compound	system	theory	remark	ΔE_B(O 1s, initial state) with respect to the pristine-film O average [eV]	initial-state chemical shift of the O 1s XPS binding energy from the same atom's defect-free value [eV]
a-InGaZnO4 cooled at a rate of 270 × 10¹² K/s	O atom (neighbours Ga at 1.91 Å (which has 5 O), Ga at 1.91 Å (5 O), In at 2.20 Å (5 O); 3.59 Å from the defect) at an O vacancy holding one H (charge -1; as H on metal; the missing O was bonded to 2 In and 1 Ga; nearest metals Zn at 1.5 Å, In at 1.9 Å, Zn at 2.1 Å, Zn at 2.6 Å and Ga at 3.0 Å)	r2SCAN	not checked against measurements; a learned potential made the glass; metals trap two of the electrons, and in HSE06 such forms are almost never as stable as charge +1; includes a lasting rearrangement of the glass; without the cell's charged background, about 0.2 eV higher per unit of positive charge; with the core hole its sign may differ	-0.28	-0.56